DFT results

[HSE06 hybrid DFT] corundum (aluminum(III) oxide), Y-for-Al substitution, total magnetic moment 1 μB for q = +1 and 0 μB for q = 0 (remark: such energies were too low in their lab check): vertical emission energy for recombination of a conduction band electron with the defect in charge state +1 = 6.05 eV, vertical valence-band-to-defect transition energy, initial charge +1 = 2.07 eV
[r2SCAN with spin–orbit coupling + Boltzmann transport with a constant mean free path] cubic zirconium(IV) carbide, r2SCAN-relaxed structure (remark: not checked against measurements): transverse orbital magnetoresistance Δρ/ρ at Bλ = 100 T nm (averaged over three axes) = 1.6 %, transverse orbital magnetoresistance Δρ/ρ at Bλ = 1000 T nm (averaged over three axes) = 73 %, ordinary (orbital) longitudinal magnetoresistance averaged over three axes at a field–mean-free-path product of 100 T nm = 0.15 %, ordinary (orbital) longitudinal magnetoresistance averaged over three axes at a field–mean-free-path product of 1000 T nm = 2.8 %
[r2SCAN meta-GGA] amorphous mixed oxide of indium, gallium and zinc in the atomic proportions 1:1:2, In atom (bonded to 6 O; 3.76 Å from the defect) at an O vacancy holding one H (charge +1; as H on metal; the missing O was bonded to 1 In and 3 Zn; nearest metals Zn at 1.8 Å, In at 2.1 Å, Zn at 2.3 Å, Zn at 2.5 Å and Zn at 3.6 Å) (remark: not checked against measurements; a learned potential made the glass; without the cell's charged background, about 0.2 eV higher per unit of positive charge; with the core hole its sign may differ): initial-state indium 1s core-electron binding energy minus its mean value in the film without defects = 0.21 eV, change in the atom's initial-state In 1s binding energy on introducing the defect = 0.18 eV
[RPBE//rev-vdW-DF2] Al(CH3)2Cl on the Al/Co-terminated (110) surface of CoAl (remark: the same calculation in rev-vdW-DF2 missed its lab check on binding energies; some starts fell apart, so it may be short-lived): harmonic Gibbs free energy of adsorption at 10 Pa and 200 °C = 0.78 eV, harmonic Gibbs free energy of adsorption at 10 Pa and 300 °C = 1.05 eV, harmonic Gibbs free energy of adsorption at 10 Pa and 400 °C = 1.31 eV